| Compound | Symmetry | Case | Theory | Remark | Effective defect formation energy in the stoichiometric compound at low temperature [eV] |
|---|---|---|---|---|---|
| RhSi | P213 | interstitial Rh | RPBE + dilute-defect thermodynamics | not checked against measurements | 3.93 |